DFT results

post-reaction complex of the ligand exchange WH<sub>3</sub>Cl<sub>3</sub> + SiH<sub>4</sub> → WH<sub>4</sub>Cl<sub>2</sub> + SiH<sub>3</sub>Cl in the gas phase, in the singlet electronic state by ωB97X-D3(BJ) → W-Cl distance (bond that the reaction breaks) 2.68 Å, W-Cl Mayer bond order (bond that the reaction breaks) 0.35, Si-H distance (bond that the reaction breaks) 2.55 Å, Si-H Mayer bond order (bond that the reaction breaks) 0.03, W-H distance (bond that the reaction forms) 1.67 Å, W-H Mayer bond order (bond that the reaction forms) 0.92
Ti_6 cluster supported on a MoTe<sub>2</sub> monolayer, most stable three-dimensional or standing geometry by r2SCAN+rVV10 → shortest Ti-Ti distance within the cluster 2.47 Å, shortest distance to a surface Te atom 2.65 Å, net Hirshfeld spin moment on the cluster 2.6 μB, adhesion energy against the free cluster frozen in this shape (positive if bound) 6.07 eV
substrate-free GeO<sub>2</sub> film (tetragonal rutile, P42/mnm) with (110) orientation and 4 layers of cations, 2×1 cell, 1 × (3 O replaced by 2 N) on each face per 36 Å² cell by r2SCAN+rVV10 (remark: not checked against measurements) → spacing between cation layers 1 and 2 (counted from the surface, mean of both faces) 3.112 Å, spacing between cation layers 2 and 3 (counted from the surface, mean of both faces) 3.117 Å
4H-CSi, F–vacancy complex (F<sub>i</sub>–v<sub>Si</sub>), hexagonal Si site, spin moment 1 μB in charge state 0 and 2 μB in charge state -1 by DD-r2SCAN (remark: the spin is unsure; may be a broken-symmetry spin state) → transition level above valence band (0/-1) 2.08 eV, transition level below conduction band (0/-1) 1.42 eV